DFT results

AlAs, complex of substitutional Be on the Al site and a vacancy on the As sublattice (Be_Al–V_As), charge 0, atom: Be with 3 As at 2.21 to 2.22 Å, part of the defect | DFT (r2SCAN) (remark: the vacancy's electrons may be shared out unevenly) | Be Bader charge q (ground state): 1.54 e
HfB2 in P6/mmm, Be migration by the vacancy mechanism, on Hf's site, paired with a vacancy of Hf | DFT (r2SCAN) | net Bader charge of the Be atom in the transition state: 1.48 e | local magnetic moment on Be in the transition state: 0 μB | defect relaxation volume in the saddle-point configuration: -1.4 Å^3 | nearest beryllium-boron distance at the transition state: 2.06 Å | nearest beryllium-hafnium distance at the transition state: 2.53 Å
tetragonal MoSi₂ in I4/mmm, No. 139, Be interstitial defect (Beᵢ) | DFT (r2SCAN) | Bader charge on Be: 1.35 e | Be magnetic moment: 0 μB | trace of the relaxation volume tensor: 9.3 Å^3 | closest Be-Si contact: 2.02 Å | closest Be-Mo contact: 2.50 Å
Os in P63/mmc, Be migration by the vacancy mechanism, on Os's site, paired with a vacancy of Os | DFT (r2SCAN) | Q_Bader(Be), lowest-energy state: 1.54 e | m_Be, lowest-energy state: 0 μB | defect-induced volume change upon relaxation, lowest-energy state: -6.9 Å^3 | minimum Be-Os distance in the ground state: 2.65 Å